First-principles data

Formula & Space group & System & Theory & Remark & net magnetization [μB per atom] \\
\hline
hexagonal Cr$_2$SbTe & P$\bar{6}$m2 & -1.2% (0001) biaxial strain & AM05 & - & 1.45 \\
cubic Gd$_3$InN & Pm$\bar{3}$m & - & GGA-PBE & - & 4.28 \\
B2 AlNi & Pm$\bar{3}$m & cell parameters taken from AlCu & WC & - & 0.00 \\
MoFe2B4 & Immm & +0.75% uniaxial strain along [001] & GGA-PBEsol & - & 0.20 \\
TlMnO2F2 & C2/c & - & r²SCAN & - & 0.67 \\
Cr6CoCu & P-6m2 & - & GGA-PBE & - & 0.11 \\
Fe2Ni & P-3m1 & - & GGA-PBE & - & 1.95 \\
Li3Fe3PdO8 & R-3m & -0.8% biaxial strain in the (0001) plane & DFT-LDA & - & 0.87 \\
trigonal CuZn$_3$O$_4$ & P3m1 & cell parameters taken from CdZn$_3$O$_4$ & GGA-PBE & - & 0.07 \\
monoclinic Sr$_2$Cr$_2$SiO$_7$ & P2$_1$ & - & r²SCAN & - & 0.00 \\
hexagonal InMnO$_3$ & P6$_3$/mmc & -2.4% biaxial strain parallel to (0001), zero out-of-plane strain & TPSS & not the ground state & 0.74 \\
VSnS2Se2 & P3m1 & - & DFT-LDA & - & 0.17 \\